HISS gives an H interstitial near the Si₃N₄/GaN(11̄00) interface (3.4 Å into the amorphous Si3N4 from interface 2, bonded to 1 N at charge +1, bonded to 1 Si at charge -1) (remark: one site in one model; shallow levels aren't counted) a stable charge with the Fermi level at the VBM of GaN of 1 e and a stable charge with the Fermi level at the CBM of GaN of -1 e.